DFT results

crystal; system; functional; remark; bond length O-H [Å]; bond length O-O [Å]; bond length O-Zn (to the surface) [Å]; height above the adsorbate-free surface's top heavy atom [Å]
clean amorphous InGaZnO4 surface; "O atom (in HO2; bonded to H and O, and to Zn of the surface) of reacted H2O2 (split into HO2 (on Zn) and H (on O)), 0.86 nm⁻² coverage"; r2SCAN+rVV10; "one small patch, and a learned potential made the glass; other products may be lower"; 0.97; 1.47; 2.15; 0.3